First-principles data

PBE run on CaBe2Ge2-type LaNi2As2, Si_As (5-fold site), with 25% silicon finished: cell length a = 4.246 angstrom, c-axis length = 9.499 angstrom, average distance from the dopant site to its 5 nearest neighbors = 2.415 angstrom, ΔV/V (per-atom volumes) = -1.118 %
MACE-MPA-0 (machine-learned potential) run on B2 cobalt monosilicide(110) surface, t_film = 9.7 Å finished: surface energy = 1.1 J/m2
LDA run on tetragonal Li2Sn5 in P4/mbm, Bi_Sn (site 2 of 2), with 5% bismuth (remark: doubtful) finished: density of states N(E) averaged over approximately E_F ± 0.4 eV = 0.374 states/eV per atom
r2SCAN+D3(BJ) run on epsilon-gallium monotelluride, Br_Te (site 1 of 2), sublattice concentration 1/16 finished: ΔE_sub = 0.5 eV
r2SCAN run on orthorhombic In5AlAs6 in Pmm2 finished: harmonic average of the effective mass of holes over crystal directions = 0.080 m_e
PBE run on rhombohedral Mg2SSe(11-20) surface in R3m, t_film = 4.1 Å finished: mean nearest-neighbour (NN) spacing = 2.419 angstrom, slab thickness between the outermost nuclei = 2.786 angstrom, smallest interatomic separation = 2.350 angstrom
LDA run on zinc blende SnGe finished: density of states N(E) averaged over approximately E_F ± 0.4 eV = 0.043 states/eV per atom, mixing energy relative to Ge and Sn in the Fd-3m structure = 44.98 meV/atom
PBEsol run on cubic Ba2ZrTaO6 in Fm-3m, Sc_Zr, sublattice concentration 1/4 finished: cell length a = 8.261 angstrom, average distance from the dopant site to its 6 nearest neighbors = 2.126 angstrom, ΔV/V (per-atom volumes) = -0.441 %
PW91 run on Sb2Te3, neutral Te vacancy (6-fold site) in a sheet, under -2% of biaxial strain in its plane, 45-atom cell, Sb-rich (remark: doubtful: it includes the strain energy of another functional's geometry) finished: formation energy = 1.5 eV
HSE06@PBE run on monoclinic Sb6SSe4Te4 in Cm, freestanding sheet, 1L nanosheet finished: calculated band gap = 1.1 eV
r2SCAN run on Ti2CN in P4/mmm, (110) surface, 6.4 Å film finished: WF = 3.4 eV
PBE run on Ni7Pt in Fm-3m, Pd substituting for Ni (next to 12 Ni), 1 in 28 finished: density of states N(E) averaged over approximately E_F ± 0.4 eV = 1.527 states/eV per atom, electron spin polarization in an energy window around E_F = -64.01 %, net spin magnetization integrated over the cell = 19.42 μB, maximum site-projected spin moment = 0.816 μB